Computed values

[rev-vdW-DF2//r2SCAN+rVV10] amorphous SiO2 with a surface OH concentration of 4.1 × 10¹⁴ cm⁻², etch step (*O)SiF3 + HF(g) → *OH + SiF4(g) (HF breaking the last Si-O back bond, with a neighbouring group of the surface as the proton's relay; once the site has reacted with 1 HF), four-coordinate silicon site, initial bond distances 1.56, 1.57 and 1.57 Å to fluorine and 1.59 Å to oxygen, 1.45 nm² cell (remark: not checked against measurements; one patch of a glass that a learned potential made; one site of one small amorphous model; the surface is metastable, as it has a lower form): binding energy of the reactant on the surface before reaction (negative if bound) = -0.69 eV, E_rxn, isolated reactants to isolated products = -0.03 eV, overall reaction energy at the most favorable site found, separated reactants to separated products = -0.23 eV, energy of the adsorbed product state with respect to the separated reactants = -0.31 eV
[RPBE//r2SCAN+rVV10] fluorine-passivated Si(100)-2×1 surface with one fluorine atom on each dimer atom, etch step (*Si)SiF3 + HCl(g) → *SiH + SiClF3(g) (HCl breaking the last Si-Si back bond; once the site has reacted with 2 F2), 1.18 nm² supercell (remark: not checked against measurements): initial-state adsorption energy Ead (negative for binding) = 0.13 eV